DFT results

Q: What does DD-PBE0 on r2SCAN+rVV10 geometries give for (B, H) co-doped rutile TiO2 (1 Ti-site B and 1 interstitial H in 8 f.u.) (most stable configuration found, fully relaxed cell, P1 symmetry) (remark: not checked against measurements)?
A: The calculated electronic band gap is 3.54 eV.

Task: estimate the HSE06 on r2SCAN+rVV10 geometries result for halite-type Al0.83Sc0.17N with gallium replacing 8.33% of the host cations (cell and ions relaxed to zero stress, single Al36Sc8Ga4N48 SQS cell) (remark: this method missed its lab check).
Answer: calculated electronic band gap (counting any defect levels) 3.55 eV

Q: What does r2SCAN+rVV10//rev-vdW-DF2 give for beta-zirconium diiodide (remark: on a k-mesh that can miss the band edges)?
A: The calculated electronic band gap is 0.36 eV.
Experimentally, ZrI2 (Pmn21) has a band gap of 0.1 eV (β (WTe2 type), approximate, electrical).

Task: estimate the HSE06 on r2SCAN+rVV10 geometries result for antipolar orthorhombic (Pbca) ZrO2 doped with 6.25 cat.% Gd, charge-compensated by oxygen vacancies on 1.56% of the O sites (epitaxial constraint: polar phase (001), biaxial strain +1%, orientation of lowest energy for this phase, 1 SQS, Zr30Gd2O63) (remark: not checked against measurements; 4f levels left out).
Answer: calculated electronic band gap (counting any defect levels) 4.95 eV

Task: estimate the HSE06 on r2SCAN+rVV10 geometries result for anatase TiO2 with 1 Hf for Ti in 8 formula units ((101) film at 0% biaxial strain, space group P-42m) (remark: not checked against measurements).
Answer: calculated electronic band gap 3.69 eV

Q: What does HSE06 on r2SCAN+rVV10 geometries give for zincblende ZnO with 33.3% Mg cation substitution (cell and ions relaxed to zero stress, single Zn32Mg16O48 SQS cell) (remark: this method missed its lab check)?
A: The calculated electronic band gap (counting any defect levels) is 3.20 eV.

Q: What does HSE06 on r2SCAN+rVV10 geometries give for charge-compensated Zn-doped HfO2, space group Pbcn (No. 60), 9.38% cation-site doping, 4.69% of O sites vacant (cell and ions relaxed to zero stress, single Hf29Zn3O61 SQS cell) (remark: not checked against measurements)?
A: The calculated electronic band gap (counting any defect levels) is 5.02 eV.

Task: estimate the HSE06 on r2SCAN+rVV10 geometries result for zinc blende AlN with Zn on 25% of the cation sites and Si on 25% of the cation sites (stress-free, one quasi-random Al24Zn12Si12N48 cell) (remark: this method missed its lab check).
Answer: calculated electronic band gap (counting any defect levels) 3.22 eV